Computed values

Compound; Symmetry; Case; Theory; ²⁷Al quadrupolar coupling constant [MHz]; EFG asymmetry parameter η; Atomic spin population (Voronoi partitioning) [electrons]; s-projected spin magnetization within the atom's PAW sphere [electrons]; p-orbital spin population in the atom's PAW sphere [electrons]; d-orbital spin population in the atom's PAW sphere [electrons]
wurtzite aluminum nitride; P63mc, hexagonal; defect pair of substitutional Zr on the Al site and substitutional S on the N site, charge +1, spin 1/2, about Cs symmetry, nucleus: Al with 4 N at 1.86 to 1.96 Å, 2.84 Å from the atom with the most spin; HSE06; -5.51; 0.82; 0.018; 0.002; -0.001; 0.006